{"formula": "tetragonal Al2GeS", "sg": "I-42d", "case": "P = 2 GPa", "xc": "r2SCAN meta-GGA", "calculated electronic band gap [eV]": 1.42}
{"formula": "monoclinic Mo2Lu2C3", "sg": "C2/m", "case": "ε_biax = -1.5% in the (001) plane", "xc": "r2SCAN meta-GGA", "calculated electronic band gap [eV]": 0.00}